Computed values

r2SCAN run on PdRuSbTe3 (P2_1, No. 4), slab: large (remark: −3.41 eV on another face) finished: OH adsorption energy minus OOH adsorption energy with the r2SCAN meta-GGA functional = -3.16 eV